DFT results

* reaction Ru(PhEt)(chd)* + O* → Ru(cyclo[C(CHCH3)CHCHCHCHCH])(chd)* + OH* on Ru(0001), PhEt: ethylbenzene, chd: 1,3-cyclohexadiene: RPBE//rev-vdW-DF2 activation energy relative to the separately adsorbed reactants 1.55 eV
* reaction of ZrF₃–OZr(OH)₃ (model compound for ZrO₂) with HF and the H₃O⁺ ion that cleaves the Zr–O linkage in water, pathway with the new ligand coordinating to the metal first, 3 additional explicit waters, preformed etchant complex at 1 mol/L: ωB97M-V/SMD//B3LYP-D4 (remark: this method missed its lab check; includes the metal's uptake of water; the metal may hold too few waters; forms with a further bridge, which can be much lower, were left out) electronic energy of the pre-reaction complex with respect to the separated reactants -225.4 kJ/mol, electronic energy of the first transition state (Zr-F bond formation) relative to the separated reactants -194.9 kJ/mol, electronic energy of intermediate I1 (bond retained, non-aqua ligand newly attached to the metal) measured from the separated-reactant limit -262.1 kJ/mol, electronic energy ΔE of the second TS (transfer of 2 H) measured from the separated reactants -208.4 kJ/mol, electronic energy, with respect to the isolated reactants, of the second intermediate with the bond unbroken and a new group other than H2O bound to the metal centre -225.5 kJ/mol, TS3 electronic energy (Zr-O bond breaks, vs. free reactants) -199.5 kJ/mol
* Cl atom adsorbed on a clean rutile GeO₂(110) slab, θ = 0.93 nm⁻²: RPBE-D3//r²SCAN+rVV10 (remark: not checked against measurements; depends on the slab's thickness) E_ad (negative values indicate attraction to the surface) -1.03 eV, adsorption energy relative to ½ Cl₂ 0.27 eV
* a-SiO₂ slab with 4.1 surface OH per nm², Hf(NO3)4 adsorbed on a full inhibitor layer of acetic acid (bound by AcOH + OH* → C2H3O2* + H2O; 3.4 per nm²), less one molecule per cell,, 1.45 nm² surface unit cell: rev-vdW-DF2//r²SCAN+rVV10 (remark: not checked against measurements; one patch of a glass that a learned potential made; the slab has a lower form) E_ads of the molecule (negative = bound) -1.21 eV
* 4H-SiC (P63mc) with Sb on 0.781% of the Si sites (3.8×10²⁰ cm⁻³), periodic array of neutral dopants, site beside 4 C (hexagonal), at the undoped r2SCAN lattice, site symmetry 3m, no spin-orbit coupling: TASK on r²SCAN geometries (remark: not checked against measurements; another form is close in energy, and other methods may prefer it) number of conduction electrons per impurity atom 1
* exchange reaction Ir(CH₂CHCH₂)(CO)₃(g) + Al(CH₃)₃(g) → Ir(CH₃)(CO)₃(g) + Al(CH₂CHCH₂)(CH₃)₂(g): ωB97X-D3(BJ) 298 K reaction entropy at 1 bar 27.6 J/(mol K), zero-point energy correction to the reaction enthalpy 0.9 kJ/mol
* monoclinic (P21/c) HfO2 with Al on 6.25% of the cation sites and Nb on 6.25% of the cation sites, clamped to the polar phase's (001) plane at -2% biaxial strain, in its own lowest orientation, one quasi-random Hf28Al2Nb2O64 cell: r²SCAN+rVV10 mean Z* of Al 3.49 e, mean Z* of Hf 5.15 e, mean Z* of Nb 6.20 e, mean Z* of O -2.56 e
* reaction W((CH3)3CN)2(CH3NCH2)(N(CH3)2)* → W((CH3)3CN)2(N(CH3)2)* + CH3NCH2* on W(110): rev-vdW-DF2 (remark: this method puts whole depositions too far uphill) surface reaction energy ΔE, each adsorbate in its own cell -0.83 eV
* a-Al₂O₃ slab with 7.2 surface OH per nm², reaction O-H* + MoO2Cl2 → O-MoO2Cl* + HCl at a full inhibitor layer of hexanethiol (bound by HexSH + OH* → C6H13S* + H2O; 4.5 per nm²), less one molecule per cell,, 1.11 nm² periodic slab, gas held at 10 Pa: transition-state theory on rev-vdW-DF2//r²SCAN+rVV10 (remark: not checked against measurements; from a constrained structure, not a true saddle; one patch of a glass that a learned potential made; the separated products may be too high; the slab has a lower form; with estimated vibrations) log10 of the net rate per site in s⁻¹ at 250 °C, ignoring competing reactions -6.4, log10 of the net rate per site in s⁻¹ at 400 °C, ignoring competing reactions -5.0, log10 of the net rate per site in s⁻¹ at 550 °C, ignoring competing reactions -4.1
* fourth transition state in the aqueous cleavage of the Si-N bond of Si(OH)3-NHSiH3 (a cluster model of silicon nitride) by NH3, 3 further explicit waters, etchant at 1 mol/L, associative path; at this point: Si-N breaks: B3LYP-D4/C-PCM interatomic distance r(Si-N) for the bond to the departing group 2.502 Å, magnitude of the imaginary wavenumber 99 cm^-1
* AlSb (F4̄3m, cubic), Mg(Al) center: DD-RSH-CAM (remark: spin-orbit coupling matters here, and is left out; may be too deep; this method missed its lab check) charge-state transition level (0/-) referenced to the VBM 0.26 eV, charge-state transition level (0/-) under the CBM 1.53 eV
* dissociative electron capture by gaseous GeH(SiH₃) to give Ge(SiH₃)⁻ and atomic hydrogen: r²SCAN-D4//ωB97X-D3(BJ) (remark: not checked against measurements) 0 K thermochemical threshold energy 0.99 eV
* a Si dangling bond (backed by two N and one O) with added H near the interface of SiO2 on Si3N4, 0.7 Å into the amorphous Si3N4 from interface 2: r2SCAN (remark: one site in one model; a lower structure may be missing; not checked against measurements) E_b(H) at constant q = 0 (vs. free H atom, E_b > 0 means bound) 4.04 eV, energy released on binding a free H atom, with the Fermi level at mid-gap of amorphous Si₃N₄ 3.97 eV, dissociation energy for release of a free H atom, E_F = E_CBM of a-Si₃N₄ 2.20 eV
* Cl substituting for Rh at the Σ5 (310)[001] symmetric tilt grain boundary in RhAl with the CsCl structure, solute on the most highly compressed Rh site, 0.84 nm² of boundary per solute atom: r2SCAN (remark: not checked against measurements; the solute relaxes over 1 Å off that site) segregation energy from substitutional solution in the RhAl bulk (negative when the solute is bound) -1.31 eV
* clean RuAl(110) surface, Br atom (bonded to 2 Ru of the surface) of reacted TiBr4 (split into Br3Ti (on Al and Ru) and Br (on Ru)), θ = 1.00 nm⁻²: RPBE ΔSCF on r²SCAN+rVV10 geometries (remark: not checked against measurements; other products may be lower) ΔE_B(Br 3d5/2) relative to Ti-bonded Br in TiBr₄ gas with the surface's pre-adsorption work function added -2.36 eV
* Mn_Al substitutional defect at the 180° DW on (101̄0) in wz-AlN, zigzag inversion domain boundary (IDB*), charge state q = -1, one defect per 93 Å² of wall: LDA on r²SCAN+rVV10 geometries (remark: not checked against measurements; uncorrected for its images' field, which can attract the wall) defect-to-DW binding energy (positive means attraction) 0.041 eV, absolute domain-to-domain energy difference of the defect 0.000 eV
* Sb substituting for Si at the coincidence interface of tetragonal WSi2(110) with Si-terminated 3C-SiC(111), substituting on the most open Si site, one solute atom per 0.71 nm², matched at 4:9 surface cells, rotated by 0.2°, SiC strained by -1.7% and -2.5%: r2SCAN (remark: not checked against measurements; an idealized interface, with no sites tried inside the SiC) segregation energy from substitutional solution in the WSi₂ bulk (negative when the solute is bound) -1.71 eV
* initially bare Si(100), with buckled dimers (p(2×2)), then modified (added F: 5.1 per nm²), recoil ejection of F from the surface, kick along the outward normal to the F atom, which has 1 F-Si bond to the surface and is outermost, 1.18 nm² cell at 0 K: PBEsol on r²SCAN geometries (remark: the same calculation in r2SCAN missed its lab check on differences between elements' cohesive energies) frozen-geometry removal energy E_rem of neutral F 6.08 eV
* aqueous conversion of [Sn(OH)2(H2O)4]²⁺ (octahedral, singlet) to [Sn(OH)2(H2O)5]²⁺ (pentagonal bipyramidal, singlet), any H2O consumed or released counted as liquid water: ωB97M-V/SMD//B3LYP-D4 with 12 explicit outer waters and a learned potential's vibrations (remark: not checked against measurements; unsure by about 10 kJ/mol) ΔG°(25 °C) 34.0 kJ/mol
* SiO₂/Si(001) (model 2), O atom (bonded to 2 Si at 1.69 Å with an angle of 139°; 2.0 Å into the Si from the interface) in a stack: HSE06 ΔSCF (remark: atoms' shifts narrowly missed their lab check; one small model of the interface; includes this model's interface dipole) O 1s core-level shift with respect to the mean binding energy in the a-SiO₂ interior -1.46 eV
* single adsorbed ruthenium atom on a pseudomorphic ruthenium double layer supported on Cu(111): PBEsol (remark: probably depends on the cell's size; functionals disagree on its spin; the added element's arrangement is assumed) shortest distance to an Ru atom at the transition state of the lowest-barrier hop 2.37 Å, height above the topmost atom of the clean surface at the saddle point of the lowest-barrier hop 1.73 Å, Bader charge at the transition state of the lowest-barrier hop 0.00 e, abs(μ_spin) on the adatom (Hirshfeld, easiest-hop saddle) 0.00 Bohr magnetons
* S substituting for Si at the coincidence interface of Pnma NiSi(010) with Ta-terminated WC-type TaN(0001), 1.42 nm² of interface per solute atom, surface cell ratio 5:19, relative rotation 7.4°, residual TaN strain 3.5% / -3%: r2SCAN (remark: not checked against measurements; an idealized interface, with no sites tried inside the TaN) min E_seg vs. substitutional solute in bulk NiSi (E_seg < 0: segregation favored) -0.84 eV
* gaseous Rh(C5Me5)(C2H4), name: (ethylene)(pentamethylcyclopentadienyl)rhodium: ωB97M-V without VV10//ωB97X-D3(BJ) electric dipole moment 2.04 D
* amorphous indium gallium oxide with an atomic In:Ga ratio of 1:1, O atom (bonded to 2 In and 1 Ga; 3.60 Å from the defect) at an O vacancy (charge +2; the missing O was bonded to 1 In and 2 Ga; nearest metals Ga at 2.3 Å, Ga at 2.3 Å, Ga at 2.6 Å, Ga at 2.8 Å and In at 3.1 Å): LAK on r²SCAN geometries (remark: such values missed their lab check; a learned potential made the glass) ¹⁷O QCC (C_Q) 5.54 MHz